First-principles data

According to DFT-r2SCAN, the (310) facet of Mn3SnN antiperovskite has an electron work function of 3.95 eV. According to DFT-r2SCAN, the (001) facet of barium lanthanum oxide (BaLa2O2) in No. 139 has an electron work function of 2.26 eV. According to DFT-r2SCAN, the (201) facet of Sc-Pt-Al compound ScPtAl in No. 62 has an electron work function of 3.79 eV. At the r²SCAN+rVV10 level, the (011) facet of Mg-Ni-Al compound Mg3Ni2Al9 in No. 71 (nonmagnetic calculation) shows an electron work function of 3.87 eV. At the DFT-PBEsol level, the (011) facet of W-Ni compound WNi3 in No. 59 (nonmagnetic calculation) shows an electron work function of 5.12 eV. According to r²SCAN+rVV10, the (0001) facet of gallium chromium telluride (Ga2CrTe4) in No. 164 has an electron work function of 3.83 eV. At the DFT-r2SCAN level, the (211) facet of vanadium germanide (V5Ge3) in No. 140 shows an electron work function of 4.51 eV. At the DFT-r2SCAN level, the (041) surface of TaBe in Cmcm shows an electron work function of 4.56 eV. According to DFT-r2SCAN, the (103) facet of barium manganese germanide (BaMn2Ge2) in No. 139 has an electron work function of 3.38 eV. According to DFT (LDA), the (10-10) facet of cadmium titanium nitride (CdTi3N2) in No. 194 has an electron work function of 3.98 eV. According to DFT-r2SCAN, the (111) facet of magnesium zirconium nitride (MgZr3N) in No. 221 has an electron work function of 4.23 eV. At the DFT-r2SCAN level, the (130) facet of Ag-In compound Ag5In2 in No. 66 shows an electron work function of 4.34 eV.